Calculated properties

formula	space group	case	method	remark	result
A15 OsNb3	-	Os_Nb (q = 0), 32-atom cell, Nb-rich	DFT-PBE	-	formation energy E_f 1.37 eV
Ti2LaKO6	P4/mmm	Cl_O (site 3 of 3), 8.33% Cl	vdW-DF-cx	doubtful: the moment doesn't fit the electron count, so bands are partly filled on this k-mesh	total spin moment per cell 0.748 Bohr magnetons; maximum spin magnetic moment on a single atom 0.190 Bohr magnetons